First-principles data

ordered CsCdI1.5Br1.5 (R-3m, No. 166)
functional: SevenNet-0 (machine-learned potential)
formation energy: -1.22 eV per atom

14H-CSi, -1.6% biaxial strain parallel to (0001)
functional: GFN1-xTB (tight binding)
calculated bandgap: 2.11 eV
measured: unstrained CSi (4H, P63mc): band gap 3.2 eV (indirect)